First-principles data

## isolated system of one neutral sodium atom and one neutral lanthanum atom, most stable electronic state found within the spin-unrestricted approach
scalar-relativistic r²SCAN results
net unpaired electron count at an internuclear distance of 0.2 Å: 2
net unpaired electron count at an internuclear distance of 0.25 Å: 2
net unpaired electron count at an internuclear distance of 0.3 Å: 2
net unpaired electron count at an internuclear distance of 0.35 Å: 2
net unpaired electron count at an internuclear distance of 0.4 Å: 2
net unpaired electron count at an internuclear distance of 0.45 Å: 2

## an isolated pair of neutral Ba atoms, lowest electronic state found, spin-unrestricted
scalar-relativistic PBE0 results
remark: unlike r2SCAN's
net unpaired electron count at an internuclear distance of 0.35 Å: 2
net unpaired electron count at an internuclear distance of 0.7 Å: 2
net unpaired electron count at an internuclear distance of 1.3 Å: 2
net unpaired electron count at an internuclear distance of 1.6 Å: 2

## an isolated pair of neutral S and Xe atoms, lowest electronic state found, spin-unrestricted
scalar-relativistic ωB97M-V results
remark: unlike r2SCAN's
net unpaired electron count at an internuclear distance of 2.6 Å: 0.00

## isolated system of one neutral bromine atom and one neutral technetium atom, most stable electronic state found within the spin-unrestricted approach
scalar-relativistic r²SCAN results
net unpaired electron count at an internuclear distance of 0.3 Å: 2
net unpaired electron count at an internuclear distance of 0.35 Å: 0.00
net unpaired electron count at an internuclear distance of 0.4 Å: 0.00
net unpaired electron count at an internuclear distance of 0.45 Å: 0.00
net unpaired electron count at an internuclear distance of 0.5 Å: 2
net unpaired electron count at an internuclear distance of 0.6 Å: 2

## isolated system of one neutral copper atom and one neutral barium atom, most stable electronic state found within the spin-unrestricted approach
scalar-relativistic Hartree-Fock results
remark: unlike r2SCAN's
net unpaired electron count at an internuclear distance of 1.6 Å: 3

## isolated system of one neutral oxygen atom and one neutral iridium atom, most stable electronic state found within the spin-unrestricted approach
scalar-relativistic ωB97M-V results
remark: unlike r2SCAN's
net unpaired electron count at an internuclear distance of 0.6 Å: 1

## isolated system of one neutral calcium atom and one neutral tin atom, most stable electronic state found within the spin-unrestricted approach
scalar-relativistic ωB97M-V results
remark: unlike r2SCAN's
net unpaired electron count at an internuclear distance of 0.9 Å: 2
net unpaired electron count at an internuclear distance of 2 Å: 0.00

## isolated system of one neutral iron atom and one neutral bismuth atom, most stable electronic state found within the spin-unrestricted approach
scalar-relativistic CCSD(T) results
remark: unlike r2SCAN's
net unpaired electron count at an internuclear distance of 0.9 Å: 1
net unpaired electron count at an internuclear distance of 1.3 Å: 3
net unpaired electron count at an internuclear distance of 1.4 Å: 1

## isolated system of one neutral chromium atom and one neutral rhodium atom, most stable electronic state found within the spin-unrestricted approach
scalar-relativistic Hartree-Fock results
remark: unlike r2SCAN's
net unpaired electron count at an internuclear distance of 0.5 Å: 3
net unpaired electron count at an internuclear distance of 0.6 Å: 5

## isolated system of one neutral nitrogen atom and one neutral krypton atom, most stable electronic state found within the spin-unrestricted approach
scalar-relativistic Hartree-Fock results
remark: unlike r2SCAN's
net unpaired electron count at an internuclear distance of 0.3 Å: 3
net unpaired electron count at an internuclear distance of 0.35 Å: 3

## isolated system of one neutral zinc atom and one neutral mercury atom, most stable electronic state found within the spin-unrestricted approach
scalar-relativistic MP2 results
remark: unlike r2SCAN's
net unpaired electron count at an internuclear distance of 1.3 Å: 0.00

## isolated system of one neutral potassium atom and one neutral hafnium atom, most stable electronic state found within the spin-unrestricted approach
scalar-relativistic r²SCAN results
net unpaired electron count at an internuclear distance of 2.2 Å: 3
net unpaired electron count at an internuclear distance of 2.4 Å: 3
net unpaired electron count at an internuclear distance of 2.6 Å: 3
net unpaired electron count at an internuclear distance of 2.8 Å: 3
net unpaired electron count at an internuclear distance of 3 Å: 3